Computed values

Q: What does ωB97M-V//ωB97X-D3(BJ) give for anion dissociation (AlBr<sub>3</sub>⁻ → AlBr<sub>2</sub>⁻ + Br, gas phase) (remark: not checked against measurements)?
A: The E<sub>diss</sub> at 0 K is 3.03 eV.

Q: What does ωB97M-V//ωB97X-D3(BJ) give for the gas-phase dissociation GaMe(NMe3)⁺ → Ga(NMe3) + CH3⁺ (remark: not checked against measurements)?
A: The E<sub>diss</sub> at 0 K is 6.02 eV.

Task: estimate the ωB97M-V//ωB97X-D3(BJ) result for the gas-phase dissociation TiO(OH)2⁻ → TiO(OH)⁻ + OH (remark: not checked against measurements; a ground state's spin is unsure).
Answer: E<sub>diss</sub> at 0 K 5.35 eV

Q: What does ωB97M-V//ωB97X-D3(BJ) give for the gas-phase dissociation VO(OH)⁻ → VO + OH⁻ (remark: not checked against measurements)?
A: The E<sub>diss</sub> at 0 K is 4.07 eV.

Task: estimate the ωB97M-V//ωB97X-D3(BJ) result for the gas-phase dissociation Mo(NtBu)(NH2)⁻ → Mo(NtBu) + NH2⁻ (remark: not checked against measurements; a ground state's spin is unsure).
Answer: E<sub>diss</sub> at 0 K 4.20 eV

Task: estimate the ωB97M-V//ωB97X-D3(BJ) result for the gas-phase dissociation Se(vinyl)⁺ (rearranged) → Se + C2H3⁺ (remark: not checked against measurements; a ground state's spin is unsure).
Answer: E<sub>diss</sub> at 0 K 3.10 eV

Q: What does ωB97M-V//ωB97X-D3(BJ) give for the gas-phase dissociation WCp2H2⁻ → WCp2H + H⁻ (remark: not checked against measurements; the ion is at best metastable)?
A: The E<sub>diss</sub> at 0 K is 1.54 eV.

Q: What does ωB97M-V//ωB97X-D3(BJ) give for the gas-phase dissociation WCl5(C2H4)⁺ → WCl4(C2H4) + Cl⁺ (remark: not checked against measurements; far from the other functionals; a ground state's spin is unsure)?
A: The E<sub>diss</sub> at 0 K is 6.98 eV.

Q: What does ωB97M-V//ωB97X-D3(BJ) give for the gas-phase dissociation GaMe(NMe2)2⁻ → GaMe(NMe2) + NMe2⁻ (remark: not checked against measurements; the ion is at best metastable)?
A: The E<sub>diss</sub> at 0 K is 2.61 eV.

Task: estimate the ωB97M-V//ωB97X-D3(BJ) result for the gas-phase dissociation Ru(CO)4(OH2)⁻ (in loosely held pieces) → Ru(CO)3(OH2)⁻ (as loosely held pieces) + CO (remark: not checked against measurements).
Answer: E<sub>diss</sub> at 0 K 1.66 eV

Q: What does ωB97M-V//ωB97X-D3(BJ) give for the dissociation of PbOCl⁻ into PbO and Cl⁻ in the gas phase (remark: not checked against measurements; unsure, as CCSD(T) disagrees)?
A: The E<sub>diss</sub> at 0 K is 1.44 eV.

Q: What does ωB97M-V//ωB97X-D3(BJ) give for the gas-phase dissociation SnH2(NCMe)⁺ → SnH2⁺ (as loosely held pieces) + MeCN (NCMe: acetonitrile) (remark: not checked against measurements)?
A: The E<sub>diss</sub> at 0 K is 1.28 eV.

Q: What does ωB97M-V//ωB97X-D3(BJ) give for the gas-phase dissociation HfCp2F⁻ → HfCp2 + F⁻ (remark: not checked against measurements; a ground state's spin is unsure)?
A: The E<sub>diss</sub> at 0 K is 3.67 eV.

Task: estimate the ωB97M-V//ωB97X-D3(BJ) result for the gas-phase dissociation MoHCl2⁻ → MoCl2⁻ + H (remark: not checked against measurements).
Answer: E<sub>diss</sub> at 0 K 2.57 eV

Q: What does ωB97M-V//ωB97X-D3(BJ) give for the gas-phase dissociation Sr(C5Me5)2⁻ → Sr(C5Me5) + C5Me5⁻ (remark: not checked against measurements; more diffuse functions might bind the anion more)?
A: The E<sub>diss</sub> at 0 K is 2.35 eV.

Q: What does ωB97M-V//ωB97X-D3(BJ) give for the gas-phase dissociation SiF2(NH2)⁺ → SiF2 + NH2⁺ (remark: not checked against measurements)?
A: The E<sub>diss</sub> at 0 K is 6.05 eV.

Q: What does ωB97M-V//ωB97X-D3(BJ) give for the gas-phase dissociation Hf(NMe2)(OEt)⁺ → Hf(OEt)⁺ + NMe2 (remark: not checked against measurements)?
A: The E<sub>diss</sub> at 0 K is 3.86 eV.

Task: estimate the ωB97M-V//ωB97X-D3(BJ) result for the neutral loss of WH<sub>2</sub>Cl<sub>3</sub> from rearranged gaseous WH<sub>2</sub>Cl<sub>4</sub>⁺ yielding Cl⁺ (remark: not checked against measurements; a structure keeps a stray imaginary mode).
Answer: E<sub>diss</sub> at 0 K 7.94 eV

Task: estimate the ωB97M-V//ωB97X-D3(BJ) result for the gas-phase dissociation SiF3(NHtBu)⁻ → SiF2(NHtBu)⁻ + F (remark: not checked against measurements; the ion is at best metastable; a dipole-bound anion wouldn't show in this basis).
Answer: E<sub>diss</sub> at 0 K 4.34 eV

Q: What does ωB97M-V//ωB97X-D3(BJ) give for the gas-phase dissociation NO2⁻ → NO + O⁻ (remark: not checked against measurements)?
A: The E<sub>diss</sub> at 0 K is 3.90 eV.

Q: What does ωB97M-V//ωB97X-D3(BJ) give for the gas-phase dissociation ReOF⁺ → ReF + O⁺ (remark: not checked against measurements; a ground state's spin is unsure)?
A: The E<sub>diss</sub> at 0 K is 10.96 eV.

Task: estimate the ωB97M-V//ωB97X-D3(BJ) result for the gas-phase dissociation SiCl3(Me-amd)⁺ → SiCl3 + Me-amd⁺ (rearranged) (Me-amd: N,N'-dimethylacetamidinato) (remark: not checked against measurements).
Answer: E<sub>diss</sub> at 0 K 4.11 eV

Q: What does ωB97M-V//ωB97X-D3(BJ) give for the gas-phase dissociation SnCl4(OMe2)⁺ (in loosely held pieces) → SnCl3(OMe2) + Cl⁺ (remark: not checked against measurements)?
A: The E<sub>diss</sub> at 0 K is 6.66 eV.

Q: What does ωB97M-V//ωB97X-D3(BJ) give for the dissociation of gaseous CH<sub>2</sub>ClCH<sub>2</sub>Cl⁺ into CH<sub>2</sub>ClCHCl and H⁺ (parent molecule: 1,2-dichloroethane) (remark: not checked against measurements)?
A: The E<sub>diss</sub> at 0 K is 7.02 eV.

Task: estimate the ωB97M-V//ωB97X-D3(BJ) result for the gas-phase dissociation Si(nBu)Cl2⁻ → Si(nBu)Cl + Cl⁻ (remark: not checked against measurements).
Answer: E<sub>diss</sub> at 0 K 2.00 eV

Task: estimate the ωB97M-V//ωB97X-D3(BJ) result for the gas-phase dissociation Pd(OAc)2⁺ → Pd(OAc) + OAc⁺ (rearranged) (remark: not checked against measurements).
Answer: E<sub>diss</sub> at 0 K 1.49 eV

Q: What does ωB97M-V//ωB97X-D3(BJ) give for the gas-phase dissociation CuCp(CO)⁺ → Cu(CO) + Cp⁺ (remark: not checked against measurements)?
A: The E<sub>diss</sub> at 0 K is 4.35 eV.

Task: estimate the ωB97M-V//ωB97X-D3(BJ) result for the RhCl3 + Cl⁺ dissociation channel of isolated RhCl4⁺ (remark: not checked against measurements; a ground state's spin is unsure).
Answer: E<sub>diss</sub> at 0 K 4.76 eV

Q: What does ωB97M-V//ωB97X-D3(BJ) give for the gas-phase dissociation Ta(tBu)Cl4⁻ → TaCl4 + tBu⁻ (remark: not checked against measurements)?
A: The E<sub>diss</sub> at 0 K is 4.32 eV.

Task: estimate the ωB97M-V//ωB97X-D3(BJ) result for the gas-phase dissociation Fe(OH)(Me-amd)⁻ (rearranged) → Fe(Me-amd)⁻ + OH (Me-amd: N,N'-dimethylacetamidinato) (remark: not checked against measurements).
Answer: E<sub>diss</sub> at 0 K 4.55 eV

Task: estimate the ωB97M-V//ωB97X-D3(BJ) result for the dissociation of gaseous Fe(CO)<sub>2</sub>(NO)⁻ into Fe(CO)<sub>2</sub>⁻ and NO (remark: not checked against measurements; a ground state's spin is unsure; spin-contaminated).
Answer: E<sub>diss</sub> at 0 K 2.72 eV

Q: What does ωB97M-V//ωB97X-D3(BJ) give for the gas-phase dissociation C3F3⁻ → CF2⁻ + C2F (parent molecule: trifluoropropargyl radical) (remark: not checked against measurements)?
A: The E<sub>diss</sub> at 0 K is 5.92 eV.